First-principles data

- a-HfOF2, top Hf atom (originally bonded to 6 F) carrying 3 HCOO (the surface has 3 F fewer), 1.39 nm² slab cell: r2SCAN+rVV10 (remark: one site of one small amorphous model) Bader partial charge on the hafnium atom 2.90 e, summed ligand Bader charge -2.10 e, Δz of the Hf atom (positive outward) 0.42 Å, shortest hafnium–surface bond length 2.06 Å, number of bonds still linking the Hf atom to the surface 3
- hafnium orthosilicate (I41/amd), substitutional Ag on the Hf site: DD-RSH-CAM zero-phonon energy for hole capture at a centre of charge -3 4.74 eV, lattice relaxation energy for hole capture by the -3 charge state 1.05 eV, mean phonon energy of the q → q + 1 hole-capture transition with q = -3 83 meV, lower bound to the Huang-Rhys S factor for hole capture at a centre in charge state -3 12.7, classical barrier for nonradiative hole capture in charge state -3 3.26 eV, emission maximum assuming radiative hole capture by a center of charge -3 3.69 eV
- beta-Ga2O3 (C2/m), W on Ga's site, octahedral Ga site, charge +2, 1 unpaired electron, no free-carrier scattering, 1e20 defects/cm³, averaged over directions: HSE06 (partly with r2SCAN force constants) + T-matrix and Boltzmann transport (remark: the same calculation in r2SCAN missed its lab check on dopants that give free carriers; leaves out scattering by the defect's spin or reorientation) phonon thermal conductivity at 300 K with the defect's mass mismatch but unchanged force constants 13.9 W/m·K
- zirconium disilicide (Cmcm), Li diffusion by exchange with a vacancy, Si-site substitution with a V_Si partner, c < a < b setting: RPBE on r2SCAN geometries (remark: not checked against measurements; activation energies built on it missed their lab check) migration energy along [001] 1.07 eV, upper limit of the migration energy within the (010) plane 1.12 eV, upper bound on the migration barrier for three-dimensional diffusion 1.74 eV, E_saddle,max (solute hops) − E_min (solute–vacancy pair) 0.83 eV
- α-cristobalite SiO2(101) with 4.9 single silanols per nm², surface O atom (bonded to H and Si, and to Sr of the adsorbate; 0.4 Å below the adsorbate-free surface's top heavy atom) beside intact adsorbed SrCp2, coverage 0.61 per nm²: r2SCAN on r2SCAN+rVV10 geometries Bader charge on O in the ground state -1.53 e, Bader charge on O in the core-hole state, including the charge of the hole -0.92 e
- a-InZnO (In:Zn = 5:1), O atom (bonded to 4 In; 3.58 Å from the defect) at interstitial H (charge +1; as a hydroxyl; nearest metals In at 2.6 Å, In at 2.7 Å, In at 2.8 Å, In at 2.9 Å and In at 3.0 Å): DFT-r2SCAN (remark: not checked against measurements; a learned potential made the glass; without the cell's charged background, about 0.2 eV higher per unit of positive charge; with the core hole its sign may differ) initial-state chemical shift of the O 1s binding energy from its mean in the defect-free film 0.21 eV, initial-state O 1s core-level shift (CLS) from the same atom's binding energy in the pristine structure 0.19 eV
- adsorbate-free Rh(111), C atom (bonded to N and 2 C, and to Rh of the surface; one of 2 alike) of intact adsorbed benzotriazole, adsorption density 1.01 nm⁻²: r2SCAN ΔSCF on r2SCAN+rVV10 geometries (remark: not checked against measurements) core-level C 1s binding-energy shift (relative to C bonded to N and 2 C in gaseous benzotriazole, a mean over 2 such atoms, after adding the adsorbate-free surface's work function) -1.01 eV, initial-state part of the C 1s shift (relative to C bonded to N and 2 C in gaseous benzotriazole, a mean over 2 such atoms, after adding the adsorbate-free surface's work function) 1.85 eV, final-state (screening) part of the C 1s shift (relative to C bonded to N and 2 C in gaseous benzotriazole, a mean over 2 such atoms, after adding the adsorbate-free surface's work function) -2.86 eV
- bare, unpassivated (100) TiN, Cl atom (bonded to Ge, and to Ti of the surface; one of 4 alike) of intact adsorbed GeCl4, adsorption density 0.86 nm⁻²: r2SCAN+rVV10 (remark: partly dissociated, with a bond stretched by over 18%) bond length d(Cl-Ge) 2.50 Å, adsorbate–surface Cl–Ti bond length 2.50 Å, vertical distance above the highest heavy atom of the adsorbate-free surface 2.5 Å
- TiO2 in the rutile structure with 2 W in place of Ti and 1 vacant Ti site for every 16 formula units, lowest arrangement found, stress-free, space group Fmmm, the ideal rutile cell's axes a ≤ b: DFT (LDA) (remark: the same calculation in PBEsol on the r2SCAN+rVV10 structure missed its lab check) high-frequency dielectric constant along a 7.19, ε^∞_bb 7.19, ε∞ along c 8.01
- copper-doped CdTe (F-43m) with a dopant concentration of 4.5×10²⁰ atoms/cm³ (3.12% of the cadmium replaced), ordered neutral dopants, r2SCAN+rVV10 lattice parameters of the pristine host, spin-orbit coupling neglected: LAK on r2SCAN geometries (remark: not checked against measurements; the mass is rough, as the band is strongly mixed) folding-corrected band slope dE/dk at the Fermi surface relative to the undoped band's 0.90
- cubic yttrium(III) oxide (Ia-3), substitutional vanadium on the Y site, at the Y site with 6 O neighbors (average distance 2.28 Å), spin moment 1 μB in the +1 charge state and 2 μB in the 0 charge state: DFT-r2SCAN (remark: a real capture probably passes through an excited state; from an extrapolated curve; such barriers missed their lab check, and real ones can be far lower) ΔEb for electron capture, q = +1 (classical, from potential energy curves along the configuration coordinate) 0.47 eV
- near-interface C dangling bond with three Si back-bonds at SiO2 on both polar faces of 4H-SiC, in model 4, 0.9 Å deep in 4H-SiC, interface 2, C-face (000-1) 4H-SiC/SiO2: HISS (remark: one site in one model; the same calculation in HSE06 failed its lab check) thermodynamic charge-state transition energy (0/-1) measured from the valence band top of 4H-SiC 2.19 eV